[r2SCAN+rVV10] AgMnSnTe3 (P21/m): maximum ρλ over the transport axes = 107 ×10⁻¹⁶ Ω m², degree of spin polarization of the current = 71 %
[HSE06] monoclinic Cu2MgV2O8 (C2/m): max. abs. magnetic moment per Cu atom (within atomic spheres) = 0.76 Bohr magnetons, max. abs. magnetic moment per O atom (within atomic spheres) = 0.10 Bohr magnetons
[r2SCAN] rhombohedral Nb2W5 (R-3m): ε2^inter(0.5 eV) = 41, ε2^inter(0.75 eV) = 34, ε2^inter(1 eV) = 35, ε2^inter(1.25 eV) = 34, ε2^inter(1.5 eV) = 31, ε2^inter(2 eV) = 24
[r2SCAN] tetragonal Zr2V2SnSi (P4mm): distance between the nearest vanadium and silicon atoms = 2.59 Å, distance between the nearest vanadium and tin atoms = 2.75 Å, distance between the nearest zirconium and silicon atoms = 2.79 Å
[r2SCAN+rVV10 shifted to the HSE06 gap] triclinic C18H10FeN4 (P-1): long-wavelength limit of the optical refractive index n∞ = 1.92, high-frequency relative permittivity = 3.69, index of refraction n for 589 nm light = 2.34, birefringence in the long-wavelength limit = 0.175, Δn at 589 nm = 0.932, photon energy at which the direct absorption coefficient reaches 1 μm⁻¹ = 2.02 eV
[r2SCAN] hexagonal Y3NiIn2Ga3 (P-62m): DOS(EF) = 0.38 per eV per atom
[r2SCAN+SOC] orthorhombic Pb2MgO5 (Cmcm): r2SCAN+SOC band gap = 0.74 eV
[r2SCAN+rVV10] K3OBr (P4/mbm): energy offset between the first and second valence bands = 0.00 eV
[r2SCAN] Na5LuW4O16 (I41/a): hole effective mass in the ab plane = 14 m_0, mh* along c = 12 m_0
[r2SCAN+rVV10] triclinic C5H11N2O5P (P-1): effective mass mn* for electrons 9° away from the a axis = 3.2 m_0, electron effective mass at 12° from the normal to the ac plane = 5.2 m_0, conduction-band effective mass at 2° from the normal to the (001) plane = 43 m_0
[r2SCAN] Ag5In (C2/m): nearest-neighbour Ag–Ag distance = 2.92 Å, distance between the nearest silver and indium atoms = 2.93 Å
[r2SCAN] tetragonal SmMnSi (P4/nmm) (remark: metallic, and in good metals electrons carry most of the heat): Pugh's ratio B/G = 1.36, longitudinal acoustic velocity = 5.02 km s⁻¹, transverse speed of sound = 3.06 km s⁻¹, Debye sound velocity vD = 3.38 km s⁻¹, Debye temperature θD = 369 K, κ_min = 0.83 W/m-K